Calculated properties

| Formula | Functional | Result |
|---|---|---|
| substitutional In on Si site 3 (1 Hf and 4 Si neighbors) in layer 2 of the a-Hf0.50Si0.50/Si interface (sample 4) | r2SCAN (VASP, relaxed, spin orbit: False) | segregation energy from the bulk -0.985 eV; shift of the electron barrier 0.133 eV; volume added by the dopant 1.89 Å³ |
| Tl atom moving along O-Si⁴⁺-O around site no. 17 (Si-O-Si bridges of 135° and 117°) at the interface between Si(110) and SiO2 in structural model A under a strain of -8.0% | PET-MAD (a learned potential) | formation energy relative to the atom in crystalline Si -2.21 eV; energy change in the hop 4.23 eV |
| the insertion of SnHF into H3Si-PH2 | OrbMol (a learned potential, on PBE0 structures) | binding energy of the complex 53.66 kJ/mol; reaction energy -55.73 kJ/mol |
| P migration along the Si⁰–Si²⁺–O path at the Si(001)/SiO2 interface under -7.0% strain (model A, entry 20, Si–Si distance 2.36 Å, Si–O–Si angle 139°) | PET-MAD (a learned potential) | formation energy relative to the atom in crystalline Si 3.26 eV; energy change in the hop 1.03 eV |
| Σ3(111) grain boundary in Mo with O at interstitial sites 2 and 3 | PET-MAD (a learned potential) | segregation energy per defect -2.45 eV; excess volume 0.806 Å |
| Cu Σ3(112) with C_i at each of GB sites 1 and 2 (2× cell) | PET-MAD (a learned potential) | segregation energy per defect -0.536 eV; boundary energy 0.106 J/m²; excess volume 0.442 Å |
| substitutional As on Si site 4 (1 Ti and 4 Si neighbors) in layer 2 of the a-Ti0.50Si0.50/Si interface (sample 15) | r2SCAN (VASP, relaxed) | segregation energy from the bulk -0.453 eV; shift of the electron barrier -0.239 eV; volume added by the dopant 3.68 Å³ |
| Cu Σ27(115) grain boundary | r2SCAN (CP2K, on a learned potential's structure) | specific resistance 0.07878 fΩ m² |